{"formula": "ordered Sc0.125Al0.875N", "sg": "Cm", "case": "Se_{N} defect, ordered alloy, Wyckoff position 2a, coordinated by 4 Al at an average distance of 1.94 Å, chemical potentials referenced to the elemental phases", "xc": "HSE06", "remark": "a lower state may be missing; not checked against measurements", "E_form (E_F at midgap) [eV]": 2.05, "most stable charge state with the Fermi level at midgap [e]": 1, "formation energy (charge +1, Fermi level at VBM) [eV]": -0.62}
{"formula": "transition state for H diffusion into Si-terminated ZrSi2(021)", "case": "axes c < a < b, 1.6 H atoms/nm², between its most stable site up to 2.58 Å deep and that 2.58 to 5.16 Å deep", "xc": "rev-vdW-DF2", "perpendicular height of hydrogen measured from the outermost atoms of the clean surface [Å]": -3.29, "shortest d(H–Si) [Å]": 1.65, "shortest d(H–Zr) [Å]": 1.95, "net Bader charge of H [e]": -0.59}